At the transition-state theory on HSE06-D3(BJ)//r2SCAN+rVV10 level, the etch step (*O)2SiF2 + Cl2(g) → (*O)SiClF2 + *OCl (Cl2 breaking the Si-O back bond) on amorphous SiO2 with 4.1 F per nm² (at a site where one Si atom starts bonded to F at 1.56, F at 1.58, O at 1.60, O at 1.61 Å, 1.45 nm² cell) (remark: r2SCAN+rVV10 missed its lab check on barriers; a lower path may exist; one patch of a glass that a learned potential made; one site of one small amorphous model; the surface is metastable, as it has a lower form) shows a log10 of the reaction rate per free site (s⁻¹) from the gas at 1 Torr and 25 °C of -45.2, a log10 of the reaction rate per free site (s⁻¹) from the gas at 1 Torr and 250 °C of -24.7, a log10 of the reaction rate per free site (s⁻¹) from the gas at 1 Torr and 600 °C of -13.7, a log10 of the surface reaction rate constant in s⁻¹ at 25 °C, from the adsorbed state of -41.3, a log10 of the surface reaction rate constant in s⁻¹ at 250 °C, from the adsorbed state of -18.4 and a log10 of the surface reaction rate constant in s⁻¹ at 600 °C, from the adsorbed state of -6.2.